Calculated properties

[HSE] wurtzite AlN (P63mc), Si on N's site, charge +2, spin 3/2, about C3v symmetry, nucleus: N with 4 Al at 1.84 to 1.90 Å, 3.39 Å from the atom with the most spin, mean of 3 alike: principal ¹⁴N hyperfine value (smallest in size) = 1.22 MHz, principal ¹⁴N hyperfine value (middle in size) = 1.23 MHz, principal ¹⁴N hyperfine value (largest in size) = 3.74 MHz, core-polarization part of the isotropic ¹⁴N hyperfine coupling = -0.72 MHz
[HSE] wurtzite GaN (P63mc), As on Ga's site, charge +1, spin 1/2, about C3v symmetry, nucleus: N with 3 Ga at 1.93 Å and 1 As at 2.16 Å, with the most spin (remark: this charge is never the stable one): principal ¹⁴N hyperfine value (smallest in size) = 85.9 MHz, principal ¹⁴N hyperfine value (middle in size) = 85.9 MHz, principal ¹⁴N hyperfine value (largest in size) = 138 MHz, core-polarization part of the isotropic ¹⁴N hyperfine coupling = -16.7 MHz
[HSE] β-silicon nitride, Au substituting for Si (AuSi), charge +1, spin 1, about C1 symmetry, nucleus: N with 2 Si at 1.69 to 1.70 Å and 1 Au at 2.14 Å, 3.14 Å from the atom with the most spin: principal ¹⁴N hyperfine value (smallest in size) = 10.8 MHz, principal ¹⁴N hyperfine value (middle in size) = 13.2 MHz, principal ¹⁴N hyperfine value (largest in size) = 41.5 MHz, core-polarization part of the isotropic ¹⁴N hyperfine coupling = -10.7 MHz
[HSE] zinc-blende boron nitride, native N interstitial (N_i), charge +1, spin 1, about D2d symmetry, nucleus: N with 4 B at 1.52 to 1.58 Å, 2.25 Å from the atom with the most spin, mean of 8 alike: principal ¹⁴N hyperfine value (smallest in size) = 3.10 MHz, principal ¹⁴N hyperfine value (middle in size) = 3.13 MHz, principal ¹⁴N hyperfine value (largest in size) = 7.17 MHz, core-polarization part of the isotropic ¹⁴N hyperfine coupling = -1.04 MHz
[HSE] wurtzite zinc oxide (P6_3mc, no. 186), Cu substituting for Zn next to N substituting for O (CuZn–NO), charge 0, spin 1, about C1 symmetry, nucleus: N with 1 Cu at 1.82 Å and 3 Zn at 1.96 to 2.06 Å, part of the defect, 1.82 Å from the atom with the most spin: principal ¹⁴N hyperfine value (smallest in size) = 0.57 MHz, principal ¹⁴N hyperfine value (middle in size) = 17.7 MHz, principal ¹⁴N hyperfine value (largest in size) = 40.9 MHz, core-polarization part of the isotropic ¹⁴N hyperfine coupling = -19.2 MHz
[HSE] Si2N2O (Cmc21), Ti on Si's site, charge -1, spin 1/2, about C1 symmetry, nucleus: N with 2 Si at 1.67 Å and 1 Ti at 1.97 Å, 1.97 Å from the atom with the most spin: principal ¹⁴N hyperfine value (smallest in size) = -3.48 MHz, principal ¹⁴N hyperfine value (middle in size) = -5.44 MHz, principal ¹⁴N hyperfine value (largest in size) = -6.88 MHz, core-polarization part of the isotropic ¹⁴N hyperfine coupling = 0.16 MHz
[HSE] 4H-silicon carbide, N substituting for C next to an O interstitial defect (N_C–O_i), 4H polytype, charge 0, spin 1/2, on the quasi-cubic site of C, about Cs symmetry, nucleus: N with 4 Si at 1.81 to 1.95 Å, part of the defect, 1.95 Å from the atom with the most spin (remark: this charge is never the stable one): principal ¹⁴N hyperfine value (smallest in size) = 51.3 MHz, principal ¹⁴N hyperfine value (middle in size) = 51.4 MHz, principal ¹⁴N hyperfine value (largest in size) = 56.2 MHz, core-polarization part of the isotropic ¹⁴N hyperfine coupling = -0.48 MHz
[HSE] monoclinic hafnia (P2_1/c, no. 14), N substituting for O next to N substituting for O (NO–NO), charge +2, spin 1, on the O site with 3 Hf at a mean 2.08 Å and the O site with 3 Hf at a mean 2.08 Å, about C1 symmetry, nucleus: N with 1 N at 1.27 Å and 2 Hf at 2.22 to 2.26 Å, part of the defect and with the most spin: principal ¹⁴N hyperfine value (smallest in size) = -9.44 MHz, principal ¹⁴N hyperfine value (middle in size) = 14.8 MHz, principal ¹⁴N hyperfine value (largest in size) = 35.7 MHz, core-polarization part of the isotropic ¹⁴N hyperfine coupling = -22.3 MHz